Computed values

[RPBE//rev-vdW-DF2] layer of adsorbed C5H5 on the Al/Rh-terminated RhAl(110) slab, surface cell area 1.01 nm² (remark: not checked against measurements; at best metastable in rev-vdW-DF2; a forced packing, past saturation; lies above a mixture of thinner and denser layers in rev-vdW-DF2): mean formation energy per adsorbate (4.9 per nm², against CH4(g) and H2(g)) = 7.86 eV
[r2SCAN+rVV10//rev-vdW-DF2] O-adatom-covered hexagonal MoSi2(10-11) (Si-terminated), surface cell area 1.07 nm² (remark: not checked against measurements; the surface itself rearranges; at best metastable in rev-vdW-DF2): mean formation energy per adsorbate (20.6 per nm², against O2(g)) = -3.73 eV
[optB88-vdW//rev-vdW-DF2] an adlayer of Cp on Sc/Si-terminated ScSi(010) (axes c < a < b), 1.6 nm² cell (remark: not checked against measurements; at best metastable in rev-vdW-DF2; a forced packing, past saturation; lies above a mixture of thinner and denser layers in rev-vdW-DF2): mean formation energy per adsorbate (6.3 per nm², against CH4(g) and H2(g)) = 5.81 eV
[optB88-vdW//rev-vdW-DF2] an adlayer of NH2 on Si/Ti-terminated C54-TiSi2(131) (axes a < b < c), 1.11 nm² cell (remark: not checked against measurements; at best metastable in rev-vdW-DF2; lies above a mixture of thinner and denser layers in rev-vdW-DF2): mean formation energy per adsorbate (13.6 per nm², against NH3(g) and H2(g)) = -0.32 eV
[r2SCAN+rVV10//rev-vdW-DF2] adlayer of RuCp on Ru(10-11), surface cell area 1.59 nm² (remark: not checked against measurements; a forced packing, past saturation): mean formation energy per adsorbate (5.0 per nm², against Ru(s), CH4(g) and H2(g)) = 5.95 eV
[r2SCAN+rVV10//rev-vdW-DF2] CH3C-covered Si-terminated IrSi(011) (cell axes b < a < c), surface cell area 1.57 nm² (remark: not checked against measurements): mean formation energy per adsorbate (0.6 per nm², against CH4(g) and H2(g)) = 2.35 eV, mean formation energy per adsorbate (2.5 per nm², against CH4(g) and H2(g)) = 2.31 eV
[r2SCAN+rVV10//rev-vdW-DF2] Si-terminated (210) surface of HfSi (indexed with b < c < a) with a layer of adsorbed Cl atoms, surface cell area 1.07 nm² (remark: not checked against measurements; at best metastable in rev-vdW-DF2): mean formation energy per adsorbate (11.2 per nm², against Cl2(g)) = -1.93 eV, mean formation energy per adsorbate (12.2 per nm², against Cl2(g)) = -1.80 eV
[rev-vdW-DF2] CH3O adlayer on the Ir(111) surface, surface cell area 1.03 nm²: mean formation energy per adsorbate (1.0 per nm², against CH4(g), H2O(g) and H2(g)) = 1.13 eV, mean formation energy per adsorbate (2.9 per nm², against CH4(g), H2O(g) and H2(g)) = 1.11 eV, mean formation energy per adsorbate (4.8 per nm², against CH4(g), H2O(g) and H2(g)) = 1.12 eV, mean formation energy per adsorbate (5.8 per nm², against CH4(g), H2O(g) and H2(g)) = 1.13 eV, mean formation energy per adsorbate (6.8 per nm², against CH4(g), H2O(g) and H2(g)) = 1.12 eV, mean formation energy per adsorbate (7.8 per nm², against CH4(g), H2O(g) and H2(g)) = 1.18 eV
[r2SCAN+rVV10//rev-vdW-DF2] SiF adlayer on the Pt(111) surface, surface cell area 1.29 nm² (remark: the surface itself rearranges; at best metastable in rev-vdW-DF2; may be far too high, as forms that rebuild the surface were set aside): mean formation energy per adsorbate (9.3 per nm², against HF(g), SiH4(g) and H2(g)) = -3.16 eV, mean formation energy per adsorbate (10.1 per nm², against HF(g), SiH4(g) and H2(g)) = -2.98 eV
[r2SCAN+rVV10//rev-vdW-DF2] adsorbed layer of O atoms on W(110), surface cell area 1.14 nm² (remark: the surface itself rearranges; lies above a mixture of thinner and denser layers in rev-vdW-DF2; may be far too high, as forms that rebuild the surface were set aside): mean formation energy per adsorbate (15.8 per nm², against O2(g)) = -3.89 eV
[RPBE//rev-vdW-DF2] an adlayer of NH on Al-terminated Al3Ta(110), 1.4 nm² cell (remark: not checked against measurements; the surface itself rearranges): mean formation energy per adsorbate (10.8 per nm², against NH3(g) and H2(g)) = -0.17 eV, mean formation energy per adsorbate (12.9 per nm², against NH3(g) and H2(g)) = -0.06 eV, mean formation energy per adsorbate (15.1 per nm², against NH3(g) and H2(g)) = -0.02 eV
[r2SCAN+rVV10//rev-vdW-DF2] an adlayer of acac on Mo(321), 1.67 nm² cell, acac: acetylacetonate (remark: not checked against measurements; a forced packing, past saturation): mean formation energy per adsorbate (4.2 per nm², against CH4(g), H2O(g) and H2(g)) = 3.57 eV, mean formation energy per adsorbate (4.8 per nm², against CH4(g), H2O(g) and H2(g)) = 4.04 eV, mean formation energy per adsorbate (5.4 per nm², against CH4(g), H2O(g) and H2(g)) = 4.63 eV